diamond-cubic germanium, vacancy–F complex (V_Ge–F_i), at the measured lattice, charge -1, spin 1, about Cs symmetry, nucleus: Ge with 4 Ge at 2.45 to 2.53 Å, 4.39 Å from the atom with the most spin, mean of 2 alike; PBEsol on HSE06 geometries (remark: the ground state is unsure; probably depends on the cell's size; not a gapped ground state in this method; the isotropic part lacks core polarization); a_iso(⁷³Ge) -13.3 MHz; anisotropic ⁷³Ge hyperfine coupling constant b (A∥ = a + 2b) -1.01 MHz
F-adsorbed Au(111) (θ = 3.4 F/nm², initially adsorbate-free surface), reaction F(g) → F(surface), cell area 0.87 nm²; rev-vdW-DF2//r2SCAN+rVV10 (remark: r2SCAN+rVV10 missed its lab check); mean energy of reaction for building up this coverage from zero -2.87 eV
reaction Ti(N(CH3)2)3(Cp)* + H* → Ti(N(CH3)2)2(Cp)* + HN(CH3)2* on Si-terminated C54-TiSi2(111) precovered with 13.2 H per nm², A = 1.82 nm²; harmonic transition-state theory on optB88-vdW//rev-vdW-DF2 (remark: the same calculation in rev-vdW-DF2 missed its lab check on clean surfaces' barriers; the surface itself rearranges; the layer rearranges into a lower form than its reference; the layer has a lower arrangement that the search missed; the barrier may be too high, as the path starts above the reactants' lowest state; the layer rearranges into a higher form than its reference, and a lower one may exist; the search may have missed a lower arrangement of the layer; may include a further rebuilding of the surface; the barrier may be too low, as DFT didn't follow the whole path; a lower path may have been missed; DFT didn't follow the whole path; may be too fast, as any rise to the separated fragments isn't counted); log10(k_f/s⁻¹) at 200 °C, per site at unit coverages -22.8; log10(k_f/s⁻¹) at 300 °C, per site at unit coverages -17.0; log10(k_f/s⁻¹) at 400 °C, per site at unit coverages -12.8
N-on-O substitutional defect near the amorphous Al2O3/amorphous InGa3Zn2O8 heterointerface, interface 1, depth 0.2 Å into a-InGa3Zn2O8, CN(Al) = 1, CN(Ga) = 1, CN(Zn) = 1; hybrid DFT (HSE06) (remark: one site in one model; this method missed its lab check); 14N isotropic hyperfine interaction at the main spin-bearing atom, charge state +2 29.1 MHz
C (Fd-3m), interstitial He at the 30° Shockley partial, Burgers vector 1/6⟨112⟩, line along ⟨110⟩, glide plane (111), core structure: glide set, with its core atoms paired along the line, one defect per 10.1 Å of line; DFT (r2SCAN) (remark: this method missed its lab check in Si); segregation energy to the dislocation with E_F at VBM + 0.07 eV, sign chosen so that positive means attraction 3.46 eV; segregation energy to the dislocation with E_F at VBM + 4.16 eV, sign chosen so that positive means attraction 3.46 eV
the reaction ScCp3* → Sc(cyclo[CCHCHCHCH])Cp2* + H* on Al/Sc-terminated Al3Sc(111) precovered with 3.4 C2H5 per nm², 2.03 nm² cell; harmonic transition-state theory on rev-vdW-DF2 (remark: this method missed its lab check on clean surfaces' barriers; the layer rearranges into a higher form than its reference, and a lower one may exist; the surface itself rearranges; may be too fast, as any rise to the separated fragments isn't counted); log10(k_f/s⁻¹) at 200 °C 4.4; log10(k_f/s⁻¹) at 300 °C 5.9; log10(k_f/s⁻¹) at 400 °C 7.0
Cu(100) (clean surface), surface Cu atom (bonded to 8 Cu, and to Br of the adsorbate; level with the adsorbate-free surface's top heavy atom; one of 4 alike) beside reacted HBr (split into Br (on Cu) and H (on Cu)), θ = 0.99 nm⁻²; r2SCAN+rVV10 (remark: other products may be lower); shortest Cu–Cu bond length 2.46 Å; longest Cu–Cu bond length 2.59 Å; Cu–Br bond length to the adsorbate 2.57 Å
monoclinic ZrO2(-111) hydroxylated to 4.5 bridged OH groups/nm², C atom (bonded to 3 H and N; C-N 1.47 Å; one of 3 alike) of intact adsorbed Zr(NEtMe)4, θ = 0.75 nm⁻²; PBEsol ΔSCF on r2SCAN+rVV10 geometries (remark: not checked against measurements; a bond of the surface opens); shift in C 1s binding energy from C bonded to 3 H and N in gas-phase Zr(NEtMe)4 (mean over 4 atoms) -1.14 eV
prereactive complex in the gas-phase abstraction reaction of BBr3 with GeH3 forming BBr2 and GeH3Br, spin doublet; r2SCAN-D4//ωB97X-D3(BJ) (remark: not checked against measurements); H(298 K) − ΣH(free reactants, 298 K) -42.1 kJ mol⁻¹
an O vacancy near the interface of SiO2 on 4H-SiC(1-100), 4.4 Å into the amorphous SiO2 from interface 1, at a site bonded to 2 Si, Fermi level at the VBM of 4H-SiC, against O2 molecules; hybrid DFT (HSE06) (remark: one site in one model; not checked against measurements); E^f (q = +2) 3.78 eV; E^f (q = +1) 4.97 eV; E^f (q = 0) 5.00 eV
4H-silicon carbide (No. 186), substitutional Re impurity at the Si site, 4H polytype, charge +2, spin 1/2, on the quasi-cubic site of Si, about C1 symmetry, nucleus: Si with 4 C at 1.86 to 1.92 Å, 3.11 Å from the atom with the most spin, mean of 3 alike; hybrid DFT (HSE06); Voronoi spin population of the atom 0.022 electrons; l = 0 projected spin population in the atom's PAW sphere 0.005 electrons; net p-electron spin within the atom's projector augmented-wave sphere 0.012 electrons; N_d↑ − N_d↓ in the atom's PAW sphere 0.001 electrons
NiSi2 (Fm-3m), Sn on Si's site; PBEsol on r2SCAN geometries (remark: not checked against measurements); dissolution energy of Sn with elemental bulk Sn and Si as reference states 1.34 eV